bare W(110), one impact of a neutral 25 eV Cl atom, incident along the normal, on a line that passes 0.87 Å from W at the top and 0.84 Å from W 2.1 Å below the top, slab at 0 K, at the moment of the greatest force on the projectile | r²SCAN+rVV10 on r²SCAN geometries (remark: not checked against measurements; one trajectory, not a mean) | potential energy V (zero for the slab at rest with the projectile far away) 13.16 eV
pristine Pt(111), one impact of a neutral 6.8 eV Xe atom, θ_i = 45° from the normal, impact parameters b_1 = 0.70 Å and b_2 = 1.57 Å (both top-layer Pt), T_s = 0 K, at F_max on the projectile | RPBE on r²SCAN geometries (remark: not checked against measurements; one trajectory, not a mean) | potential energy V (zero for the slab at rest with the projectile far away) 4.27 eV